Calculated properties

aluminum thiophosphate (AlPS4) (P-42c, tetragonal) by r2SCAN+rVV10 and r2SCAN → largest thin-film piezoelectric coefficient e_31,f 0.04 C/m², highest piezoelectric harvester figure of merit 0 GPa